First-principles data

formula & symmetry & case & theory & remark & result & measured \\
\hline
Pt3NiSi4 & Cmc2_1, no. 36 & under biaxial strain of -3% in the (001) plane & PW91 & - & near-Fermi-level density of states (DOS, window half-width ≈ 0.4 eV) 0.267 states/eV per atom & - \\
NbTi2C2Si & P-6m2 & - & LAK & doubtful: the average over energy may be far from the value at the Fermi level itself, and can even change the other way & near-Fermi-level density of states (DOS, window half-width ≈ 0.4 eV) 0.362 states/eV per atom & - \\
NiCo2CuAl2 & P-4m2, no. 115 & - & LDA & - & near-Fermi-level density of states (DOS, window half-width ≈ 0.4 eV) 1.106 states/eV per atom; spin polarisation of the electronic states near the Fermi level -58.20 %; maximum site-projected spin moment 1.486 μ_B & - \\
YFe2 & P6_3/mmc, no. 194 & ferromagnetically ordered & PBEsol & - & near-Fermi-level density of states (DOS, window half-width ≈ 0.4 eV) 1.067 states/eV per atom; spin polarisation of the electronic states near the Fermi level -14.49 %; maximum site-projected spin moment 1.690 μ_B & YFe2 (MgCu2 type, Fd-3m): ordered moment 1.77 μB (for Fe) \\
Ge4Si5C3 & P3m1 & at 4 GPa & LDA & doubtful & near-Fermi-level density of states (DOS, window half-width ≈ 0.4 eV) 0.129 states/eV per atom & - \\
fcc cobalt metal & - & - & AM05 & doubtful & near-Fermi-level density of states (DOS, window half-width ≈ 0.4 eV) 2.277 states/eV per atom & - \\
B13Ge2 & R-3m & - & PBE & - & near-Fermi-level density of states (DOS, window half-width ≈ 0.4 eV) 0.132 states/eV per atom & - \\
SnSi5 & P-6m2, no. 187 & in the unit cell of GeSi5 & AM05 & - & near-Fermi-level density of states (DOS, window half-width ≈ 0.4 eV) 0.117 states/eV per atom & - \\
MoW2S9 & Cmmm, no. 65 & at a pressure of 3 GPa & PBE & - & near-Fermi-level density of states (DOS, window half-width ≈ 0.4 eV) 0.635 states/eV per atom & - \\
Co6TiSiGe5 & P6mm, no. 183 & uniaxial strain ∥ [0001]: +1.5%, transverse dimensions constant & PBE & - & near-Fermi-level density of states (DOS, window half-width ≈ 0.4 eV) 0.759 states/eV per atom; spin polarisation of the electronic states near the Fermi level -1.30 %; maximum site-projected spin moment 0.238 μ_B & - \\
ZrVSe4 & Pc & -0.8% biaxial strain in the (001) plane & PBEsol & - & near-Fermi-level density of states (DOS, window half-width ≈ 0.4 eV) 0.370 states/eV per atom; spin polarisation of the electronic states near the Fermi level 70.16 %; maximum site-projected spin moment 1.245 μ_B; E(ε) − E(0) 1.090 meV per atom; average of the two in-plane principal stresses (tension taken as positive) -0.978 GPa & - \\
TiTaC2 & P2/m & +1.5% uniaxial strain along [001], other dimensions held & r²SCAN & - & near-Fermi-level density of states (DOS, window half-width ≈ 0.4 eV) 0.275 states/eV per atom; E(ε) − E(0) 4.123 meV per atom; applied uniaxial stress (σ > 0 for tension) 8.309 GPa & - \\
ordered Sn1.5Ge0.5C & P3m1, no. 156 & at a pressure of 4 GPa & PBEsol & - & near-Fermi-level density of states (DOS, window half-width ≈ 0.4 eV) 0.189 states/eV per atom & - \\
HfRu5N6 & P-6m2 & - & AM05 & - & near-Fermi-level density of states (DOS, window half-width ≈ 0.4 eV) 0.476 states/eV per atom & - \\
Cu2CrO4 & C2/c, no. 15 & - & r²SCAN & - & near-Fermi-level density of states (DOS, window half-width ≈ 0.4 eV) 0.480 states/eV per atom; spin polarisation of the electronic states near the Fermi level 77.75 %; maximum site-projected spin moment 2.449 μ_B & - \\
Chevrel-phase Mo6InSe8 & R-3 & - & PBE & - & near-Fermi-level density of states (DOS, window half-width ≈ 0.4 eV) 0.544 states/eV per atom & - \\
Au5CuSn6 & P-3m1, no. 164 & under biaxial strain of +1.6% in the (0001) plane & LDA & - & near-Fermi-level density of states (DOS, window half-width ≈ 0.4 eV) 0.352 states/eV per atom & - \\
Co2TiRuSi8 & Pmm2, no. 25 & - & AM05 & - & near-Fermi-level density of states (DOS, window half-width ≈ 0.4 eV) 0.310 states/eV per atom & - \\
HfSi5C5Sn & P3m1 & at 10 GPa & PBE & doubtful & near-Fermi-level density of states (DOS, window half-width ≈ 0.4 eV) 0.192 states/eV per atom & - \\
Te2MoS9 & Cmmm, no. 65 & - & PBE & - & near-Fermi-level density of states (DOS, window half-width ≈ 0.4 eV) 0.620 states/eV per atom & - \\
AlTa2C3 & Cmcm, no. 63 & - & LDA & - & near-Fermi-level density of states (DOS, window half-width ≈ 0.4 eV) 0.197 states/eV per atom & - \\
Ru2CoNiSi8 & P4mm, no. 99 & - & SCAN & - & near-Fermi-level density of states (DOS, window half-width ≈ 0.4 eV) 0.384 states/eV per atom & - \\
MgRh6P4 & P-6m2 & -1% biaxial strain in the (0001) plane & LDA & - & near-Fermi-level density of states (DOS, window half-width ≈ 0.4 eV) 0.447 states/eV per atom & - \\
HfZrN2 & P4mm & +1% biaxial strain in the (001) plane & PBE & - & near-Fermi-level density of states (DOS, window half-width ≈ 0.4 eV) 0.307 states/eV per atom & - \\
NbTi3O8 & Immm, no. 71 & under biaxial strain of -1.5% in the (001) plane & PBE & doubtful: the average over energy may be far from the value at the Fermi level itself, and can even change the other way & near-Fermi-level density of states (DOS, window half-width ≈ 0.4 eV) 0.340 states/eV per atom & - \\
Mo2Cr2CN3 & P3m1 & - & PBEsol & - & near-Fermi-level density of states (DOS, window half-width ≈ 0.4 eV) 0.520 states/eV per atom & - \\
WTiRu2O8 & P2/m & - & PBE & - & near-Fermi-level density of states (DOS, window half-width ≈ 0.4 eV) 0.559 states/eV per atom & - \\
HfSn3Se8 & Cmmm, no. 65 & - & PBEsol & - & near-Fermi-level density of states (DOS, window half-width ≈ 0.4 eV) 0.362 states/eV per atom & - \\
SrNiO2 & Cmcm, no. 63 & ferromagnetically ordered & PBE & - & near-Fermi-level density of states (DOS, window half-width ≈ 0.4 eV) 0.400 states/eV per atom; spin polarisation of the electronic states near the Fermi level -29.88 %; maximum site-projected spin moment 0.448 μ_B & - \\
NiCu7In4 & P-3m1 & at 16 GPa & PBEsol & - & near-Fermi-level density of states (DOS, window half-width ≈ 0.4 eV) 0.241 states/eV per atom & - \\
PbGe5C2 & P3m1, no. 156 & at a pressure of 0.5 GPa & rev-vdW-DF2 & - & near-Fermi-level density of states (DOS, window half-width ≈ 0.4 eV) 0.200 states/eV per atom & - \\
Ga3As2Sb & P2/m, no. 10 & - & r²SCAN & - & near-Fermi-level density of states (DOS, window half-width ≈ 0.4 eV) 0.476 states/eV per atom & - \\